DFT results

[RPBE] TiNiSi2 (Pmn21) (remark: doubtful: it includes the strain energy of another functional's geometry): E_f = -0.50 eV per atom
[PBE] Ge1 Ni1 Pt1 (#119): E_f = -0.29 eV per atom
[SevenNet-l3i5 (machine-learned potential)] Ga5 In1 P3 Sb3 (#8): E_f = -0.23 eV per atom
[PBEsol] La2 Nb1 O8 Ta1 (#3): E_f = -3.30 eV per atom
[r2SCAN+D3(BJ)] Hf2 S1 Se2 Te1 (#156): E_f = -1.49 eV per atom
[PBE] Ge1 Pb1 (#216): E_f = 0.23 eV per atom
[SevenNet-0 (machine-learned potential)] Ca3SnTa4O14 (R-3m): E_f = -2.88 eV per atom
[PBE] Mo2 Ta3 W1 (#38) (remark: doubtful: it includes the strain energy of another functional's geometry): E_f = -0.08 eV per atom
[PET-OMat-S (machine-learned potential)] RuCoAl (Cmcm): E_f = -0.20 eV per atom
[PBE] Ge2 Pb2 Sc1 Ta1 (#5): E_f = 0.03 eV per atom
[rev-vdW-DF2] Ge2 Pd1 Pt3 Si2 (#6) (remark: doubtful: it includes the strain energy of another functional's geometry): E_f = -0.53 eV per atom
[PBE+D3(BJ)] In1 Sb1 Te3 (#160), 2D sheet, 1-layer: E_f = -0.10 eV per atom